First-principles data

[r2SCAN with semicore states] Ga2O3 with an amorphous structure, Ga atom (bonded to 5 O at 1.82 to 2.23 Å), defect-free, melt-quenched sample 3 (remark: such values missed their lab check; a learned potential made the glass): nuclear quadrupole coupling constant C_Q of ⁷¹Ga = -22.0 MHz
[LAK on r2SCAN geometries] a-In-Ga-O (cation ratio In:Ga = 1:5), Ga atom (bonded to 5 O; 3.72 Å from the defect) at an O vacancy holding one H (charge -1; as H on metal; the missing O was bonded to 3 Ga; nearest metals Ga at 2.1 Å, Ga at 2.2 Å, Ga at 2.3 Å, Ga at 3.1 Å and Ga at 3.7 Å) (remark: such values missed their lab check; a learned potential made the glass; metals trap two of the electrons, and in HSE06 such forms are almost never as stable as charge +1; includes a lasting rearrangement of the glass): nuclear quadrupole coupling constant C_Q of ⁷¹Ga = -18.5 MHz
[r2SCAN] amorphous In-Ga-Zn-O (In:Ga:Zn = 1:3:2), Ga atom (bonded to 4 O; 3.88 Å from the defect) at an O vacancy (charge +2; the missing O was bonded to 1 In, 1 Ga and 2 Zn; nearest metals In at 2.4 Å, Zn at 2.5 Å, Zn at 2.8 Å, Ga at 3.0 Å and Ga at 3.3 Å) (remark: such values missed their lab check; a learned potential made the glass): nuclear quadrupole coupling constant C_Q of ⁷¹Ga = 19.4 MHz, electric-field-gradient (EFG) asymmetry η = 0.55
[LAK on r2SCAN geometries] a-Ga-Zn-O (cation ratio Ga:Zn = 2:1), Ga atom (bonded to 4 O; 3.69 Å from the defect) at an O vacancy holding one H (charge +1; as H on metal; the missing O was bonded to 3 Ga; nearest metals Ga at 1.8 Å, Ga at 2.0 Å, Ga at 2.3 Å, Ga at 3.3 Å and Zn at 3.4 Å) (remark: such values missed their lab check; a learned potential made the glass): nuclear quadrupole coupling constant C_Q of ⁷¹Ga = -10.6 MHz
[HSE06 on r2SCAN geometries] InGaZnO4 with an amorphous structure, Ga atom (bonded to 4 O; 3.73 Å from the defect) at an O vacancy holding one H (charge -1; as H on metal; the missing O was bonded to 2 Ga and 1 Zn; nearest metals Ga at 1.9 Å, Zn at 2.5 Å, Ga at 2.9 Å, Ga at 3.1 Å and In at 3.6 Å) (remark: such values missed their lab check; a learned potential made the glass; metals trap two of the electrons, and in HSE06 such forms are almost never as stable as charge +1; includes a lasting rearrangement of the glass): nuclear quadrupole coupling constant C_Q of ⁷¹Ga = 12.1 MHz
[HSE06 on r2SCAN geometries] amorphous In-Ga-Zn-O (In:Ga:Zn = 1:3:6), Ga atom (neighbours O at 1.85, 1.88 and 1.92 Å; H at 1.56 Å; nearest metal Zn at 2.88 Å; 1.56 Å from the defect) at interstitial H (charge -1; as H on metal; nearest metals Ga at 1.6 Å, Zn at 2.1 Å, In at 2.7 Å, Zn at 3.2 Å and Ga at 3.3 Å) (remark: such values missed their lab check; a learned potential made the glass; usually not the lowest form at this charge; includes a lasting rearrangement of the glass): nuclear quadrupole coupling constant C_Q of ⁷¹Ga = -23.8 MHz, electric-field-gradient (EFG) asymmetry η = 0.25
[LAK on r2SCAN geometries] a-Ga-Zn-O (cation ratio Ga:Zn = 1:1), Ga atom (bonded to 4 O; 3.66 Å from the defect) at interstitial H (charge -1; as H on metal; nearest metals Zn at 1.6 Å, Ga at 2.2 Å, Ga at 2.4 Å, Ga at 2.9 Å and Ga at 3.0 Å) (remark: such values missed their lab check; a learned potential made the glass; usually not the lowest form at this charge): nuclear quadrupole coupling constant C_Q of ⁷¹Ga = -20.5 MHz
[HSE06 on r2SCAN geometries] amorphous In-Ga-Zn oxide (In:Ga:Zn = 4:2:3), Ga atom (neighbours O at 1.84, 1.87, 1.93 and 2.15 Å; H at 1.73 Å; nearest metal Ga at 3.10 Å; 1.73 Å from the defect) at an O vacancy holding one H (charge +1; as H on metal; the missing O was bonded to 2 In and 1 Ga; nearest metals Ga at 1.7 Å, In at 2.2 Å, In at 2.3 Å, Zn at 2.7 Å and Zn at 3.5 Å) (remark: such values missed their lab check; a learned potential made the glass): nuclear quadrupole coupling constant C_Q of ⁷¹Ga = -24.1 MHz, electric-field-gradient (EFG) asymmetry η = 0.80